At the r2SCAN level, Y3V2N6 in I4/mmm shows a volume of 12 Å³/atom.
At the PBE level, tetragonal Na2PdH4 in I4/mmm shows a volume of 13 Å³/atom.
According to r2SCAN+rVV10, orthorhombic WTe2 in Pnnm has a net moment of 0.0 μB/atom.
According to r2SCAN+U, CsAgMnO3 in Pbcm has a net moment of 0.0 μB/atom.
According to PBEsol+DMFT at 600 K, paramagnetic, trigonal MnRuBr6 in P312 (double counting: following, kelvin: 600) has a gap of the paramagnet by DMFT of 0.0 eV, a paramagnet's largest lasting local moment along one axis by DMFT of 4.8 μB and a largest instantaneous local moment along one axis by DMFT of 4.80 μB.
According to r2SCAN, Re3IrN in P63mc has a shear modulus of 209 GPa and a Young's modulus of 535 GPa.
At the r2SCAN+rVV10 level, monoclinic GdLu3S6 in P21/m shows a calculated band gap of 1.2 eV.
According to r2SCAN, LiBePO4 in Pna21 has an energy of formation of -2.7 eV/atom.
At the r2SCAN level, rhombohedral LiNi5Si2 in R-3m shows a net moment of 0.0 μB/atom.
According to r2SCAN+D4, monoclinic SiIF3 in P21/m has an energy of formation of -2.6 eV/atom.
At the r2SCAN+U level, BaFe(SO4)2 in C2/m shows a volume of 14 Å³/atom.
At the PBE level, chalcopyrite BeGeN2 shows a density of 4.84 g/cm³, an energy above competing phases of 3 meV/atom and a cohesive energy of 5.10 eV/atom.
According to r2SCAN+U, FeO in P2 has an energy of formation of -1.4 eV/atom. In the lab, FeO (Fm-3m) shows a formation enthalpy of -272 kJ/mol.
According to r2SCAN, CoB in R-3m has a density of 6.98 g/cm³, an energy above competing phases of 288 meV/atom, a cohesive energy of 5.46 eV/atom and a states at Fermi level of 0.17 per eV per atom. In experiments on CoB (Pnma), the density is 7.25 g/cm³ (291 K).
At the r2SCANh level, tetragonal Rb2HgGeO4 in I-4 shows a calculated least direct gap of 2.83 eV, a density of 5.89 g/cm³ and an energy above competing phases of 22 meV/atom.
According to r2SCAN+rVV10, PdTiF6 in R-3 has a volume of 13 Å³/atom.
At the PBEsol level, rhombohedral Cs2TlSb3 in R3m shows a density of 6.10 g/cm³.
According to DD-RSH-CAM, AlSCl in Pca21 has a calculated excess of the least direct gap over the band gap by DD-RSH-CAM of 0.08 eV.
At the r2SCAN+rVV10 level, trigonal CeSnI6 in P-31c shows an energy of formation of -1.0 eV/atom.
According to r2SCANh, cubic Cs2PbMnF6 in Fm-3m has an energy of formation of -2.9 eV/atom.
At the r2SCAN level, trigonal KP3O8 in P-3 shows an energy of formation of -2.3 eV/atom.
According to r2SCAN, Y2Ir5B4 in Fmmm has a density of 12.97 g/cm³, an energy above competing phases of -7 meV/atom, a cohesive energy of 7.06 eV/atom and a states at Fermi level of 0.28 per eV per atom.
According to r2SCAN+rVV10, FeCrO2(OH)2 in P21/c has a largest atomic moment of 3.84 μB, a magnetisation of 0.00 T and a lead of parallel spins over the best other order of -146 meV per magnetic atom.
At the r2SCAN+rVV10 level, monoclinic Sc2GeF8 in Pm shows a volume of 16 Å³/atom.